compound	space group	theory	remark	result
GdCu2BSe4	P3121	r2SCAN+rVV10	the magnetic order is undecided	magnetic moment 0.0 μB per atom
MgMn5As4 (magnesium manganese arsenide)	Cm	DFT-r2SCAN	-	magnetic moment 0.0 μB per atom
RbCdZrF7 (rubidium cadmium zirconium fluoride)	Cmcm	DFT-r2SCAN	-	magnetic moment 0.0 μB per atom
KAg2CuO4 (potassium silver copper oxide)	P4/mmm	DFT-r2SCAN	-	formation energy -0.6 eV per atom
Cr7V5O24	P1	r2SCAN+U	-	formation energy -2.3 eV per atom
BaSiF6	F-43m	PBE0	-	theoretical band gap 10.8 eV
Mn2CrN4 (manganese chromium nitride)	Fd-3m	DFT-r2SCAN	-	volume 10 Å³ per atom
Na2Co3I8 (sodium cobalt iodide)	R-3m	r2SCAN+U	-	density 4.61 g/cm³; energy above competing phases 48 meV/atom